Simulation summary

crystal	system	functional	remark	result
unsupported 6-cation-layer Hf₀.₅Zr₀.₅O₂ (001) slab cleaved from the tetragonal P42/nmc phase	indexed on a 3.6 × 3.6 × 5.2 Å cell, Hf and Zr in alternate planes, with 1 NH3 taken up on each face per 26 Å² cell	r2SCAN+rVV10	not checked against measurements; the film left that phase as it relaxed, and what it became depends on the search	average bond length of 4-fold coordinated surface O 2.21 Å; ⟨q_Bader⟩ of surface O_4c -1.36 e
free-standing (001) slab of polar orthorhombic (Pca21) HfO₂ with 6 cation layers	polar axis c, with 1 × (Cl⁻ added on the positive face and H⁺ added on the negative face) per 26 Å² cell	r2SCAN+rVV10	not checked against measurements	average M–O_4c bond length on the positive polar face 2.18 Å; average Bader charge of 4-fold coordinated O on the positive polar surface -1.35 e